Calculated properties

Calculations on FeCoNi6 [Cmcm] with PBEsol+DMFT yield a largest long-lived d-shell local moment in the paramagnetic state of 2.584 μ_B and a maximum instantaneous local moment of a d shell of 2.791 μ_B.
With r²SCAN, we obtain for Cu13Ti2Sc11O26 [P1] (long dopant–dopant distance) (remark: doubtful: the cells may differ in a second way, such as a distortion that only some of them made, so their differences needn't come from the stated change) a pair interaction energy (negative = attractive) of -0.591 eV.
Calculations on Ge2Si3C5 [Imm2] with HSE06 yield a computed bandgap of 0.0 eV.
Calculations on Pt substituting for Ni in SrNi2Zn3 [P6/mmm] (1 in 12) with LDA (remark: doubtful: it includes the strain energy of another functional's geometry) yield a substitutional energy of -1.1 eV.
Calculations on the (110) surface plane of RhGdSi [Pnma] (thickness t = 7.3 Å) with r²SCAN (remark: doubtful: it includes the strain energy of another functional's geometry) yield a surface energy σ of 1.8 J/m^2.
With PBEsol, we obtain for cobalt-site platinum (3-fold site) in Al4AgCo2 [R3m] (1 in every 8 substituted) a density of states within about 0.4 eV of the Fermi energy of 0.600 states/eV per atom, a spin polarisation of the electronic states near the Fermi level of -23.61 %, a total spin moment m_s of the cell of 5.144 μ_B and a highest spin magnetic moment among all atomic sites of 1.060 μ_B.
Calculations on the (001) surface plane of AlPd8 [I4/mmm] (thickness t = 5.8 Å) with HSE06 yield a computed bandgap of 0.0 eV.
Calculations on iridium-site iron in Rh7Ir2 [P-31m] (1 in every 6 substituted) with HSE06 (remark: doubtful: it includes the strain energy of another functional's geometry) yield a substitutional energy of -0.5 eV.
Calculations on the (001) surface of ZrTa5Mo6 [Immm] (6.8 Å film) with r²SCAN yield a mean nearest-neighbour distance of 2.768 Å, a film thickness (nucleus to nucleus) of 4.606 Å and a minimum nearest-neighbour distance of 2.734 Å.
Calculations on the (110) surface plane of Al2Au8Mg [C2/m] (thickness t = 7.7 Å) with LDA yield a WF of 5.2 eV.
Calculations on sulfur-site chlorine in MoWSSe3 [Pmm2] (1 in every 8 substituted) with GW (G0W0 from r²SCAN) yield a computed widest DOS gap near the Fermi level E_F of 0.591 eV.
With DD-r²SCANH, we obtain for ZnCrSF5 [P1] a computed widest DOS gap near the Fermi level E_F of 4.131 eV, a computed HOMO-LUMO gap of 4.131 eV and a highest spin magnetic moment among all atomic sites of 2.598 μ_B.
With LDA, we obtain for the (001) surface plane of Mo2Nb2Zr [Cmcm] (thickness t = 4.7 Å) (remark: doubtful: it includes the strain energy of another functional's geometry) a surface energy σ of 2.5 J/m^2.
With DD-RSH-CAM, we obtain for potassium-site sodium in KHO [P2_1/c] (1 in every 24 substituted) (remark: doubtful: the cells may differ in a second way, such as a distortion that only some of them made, so their differences needn't come from the stated change) a computed widest DOS gap near the Fermi level E_F of 8.429 eV and a computed HOMO-LUMO gap of 8.429 eV.
With BLYP, we obtain for the (100) surface of CaZnAl [Imm2] (4.5 Å film) a WF of 2.3 eV.
Calculations on tungsten-site tantalum in TiWNb2Si4 [Pmm2] (1 in every 4 substituted) with HSE06 (remark: doubtful: the cell isn't fully relaxed) yield a density of states within about 0.4 eV of the Fermi energy of 0.349 states/eV per atom.